K2MgCrF6 (I4/mmm) by PBE0 -> maximum atom-resolved spin moment 3.756 μB